DFT results

Within r²SCAN, Pt5Se4 in P21/c (-3% biaxial strain in the (001) plane) is found to have a density of states within about 0.4 eV of the Fermi level of 0.285 states/eV per atom, an energy relative to the unstrained cell of 27.75 meV/atom and a mean in-plane stress, positive in tension of -8.203 GPa.
Within optB88-vdW, TiMo2NbS8 in #156 (-3% uniaxial strain along [1-100]) is found to have a density of states within about 0.4 eV of the Fermi level of 0.277 states/eV per atom, an energy relative to the unstrained cell of 8.812 meV/atom and a uniaxial stress, positive in tension of -5.057 GPa.